Task: estimate the HSE06 hybrid DFT result for YGG (Y3Ga5O12).
Answer: ion-clamped dielectric constant 3.65, frequency of the lowest Γ-point optical mode 104 cm^-1, maximum phonon frequency ω_max at Γ (with NAC) 758 cm^-1 and mean wavenumber of the polar vibrational modes 251 cm^-1
In the lab, it shows an electronic permittivity of 3.72 (garnet).

Task: estimate the r2SCAN+DMFT at 600 K with J = 1 eV and a fixed double counting result for Fe4RhGe (P4/mmm) (j: 1.0, double counting: fixed, bands: r2scan, kelvin: 600).
Answer: relative change in resistivity for a tenfold reduction in the assumed scattering rate 4 %, DMFT-calculated S²/ρ in the PM phase at 600 K 0.4 μW/(cm K²) and paramagnetic DMFT electronic thermal conductivity at 600 K 11.9 W/(m·K)